First-principles data

Crystal	Symmetry	Case	Theory	Remark	Result
CuAu-type As2GaIn	-	point defect C_As, ordered alloy, ground-state structure in each charge state	HSE06	not checked against measurements	trace of the relaxation volume tensor for q = -1, EF at the VBM -30.1 Å^3; relaxation volume for q = -1, EF at the CBM -46.7 Å^3; formation energy shift per percent of tensile biaxial (001) strain, q = -1, at EF = EV 158 meV/%; strain coefficient of the formation energy (tension positive) for uniaxial loading along [100] of the tetragonal cell with free lateral relaxation, most negative or least positive over orientations, charge -1, Fermi level at EV 66 meV/%; max. dE_f/dε over orientations (uniaxial stress ∥ [100], tetragonal cell, tensile ε > 0, q = -1, EF = E_VBM) 89 meV/%
β-Si3N4	P63/m	Tc on Si's site, in its lowest form at each charge	HSE06	not checked against measurements	trace of the relaxation volume tensor for q = -1, EF at the VBM 8.3 Å^3; relaxation volume for q = -1, EF at the CBM 6.1 Å^3; formation energy shift per percent of tensile biaxial (001) strain, q = -1, at EF = EV -147 meV/%; rate of change of the formation energy with uniaxial-stress tensile strain along [100], q = -1, Fermi energy at the valence band edge, lowest value over orientations -120 meV/%; max. dE_f/dε over orientations (uniaxial stress ∥ [100], tensile ε > 0, q = -1, EF = E_VBM) -2 meV/%
AlCTi2	P6_3/mmc	B_i diffusion, at the top of the highest barrier on the 3D diffusion pathway, 1 C and 2 Ti neighboring B	r2SCAN	rough, from a coarse k-mesh	trace of the relaxation volume tensor 5.4 Å^3
TiN (titanium nitride)	Fm-3m	B_i diffusion, at the top of the highest barrier on the 3D diffusion pathway, 2 N neighboring B	r2SCAN	rough, from a coarse k-mesh	trace of the relaxation volume tensor 11.3 Å^3
argutite (germanium dioxide)	-	point defect Mo_Ge, ground-state configuration in each charge state	DD-r2SCAN	not checked against measurements	trace of the relaxation volume tensor for q = +2, EF at the VBM 6.5 Å^3; relaxation volume for q = +2, EF at the CBM 23.3 Å^3; formation energy shift per percent of tensile biaxial (001) strain, q = +2, at EF = EV -143 meV/%; strain sensitivity of the charged-state formation energy at the VBM, q = +2, uniaxial tensile stress along [100], signed per unit tensile strain -38 meV/%
ferroelectric orthorhombic hafnium oxide	-	V_O–V_O pair, ground-state configuration in each charge state	DD-r2SCAN	not checked against measurements	trace of the relaxation volume tensor for q = -2, EF at the VBM 0.0 Å^3; relaxation volume for q = -2, EF at the CBM -3.6 Å^3; formation energy shift per percent of tensile biaxial (001) strain, q = -2, at EF = EV 54 meV/%; strain sensitivity of the charged-state formation energy at the VBM, q = -2, uniaxial tensile stress along [100], signed per unit tensile strain 92 meV/%
4H-silicon carbide	P6_3mc	point defect O_i, ground-state configuration in each charge state	r2SCAN	not checked against measurements	trace of the relaxation volume tensor for q = -2, EF at the VBM 10.3 Å^3; relaxation volume for q = -2, EF at the CBM 9.5 Å^3; formation energy shift per percent of tensile biaxial (001) strain, q = -2, at EF = EV -178 meV/%; strain sensitivity of the charged-state formation energy at the VBM, q = -2, uniaxial tensile stress along [100], signed per unit tensile strain -71 meV/%
Si (silicon)	-	Al_Si–Al_Si pair, ground-state configuration in each charge state	HSE06	the pair may not be bound	trace of the relaxation volume tensor for q = -2, EF at the VBM 10.9 Å^3; relaxation volume for q = -2, EF at the CBM 16.6 Å^3; formation energy shift per percent of tensile biaxial (001) strain, q = -2, at EF = EV -84 meV/%; strain sensitivity of the charged-state formation energy at the VBM, q = -2, uniaxial tensile stress along [110], signed per unit tensile strain -39 meV/%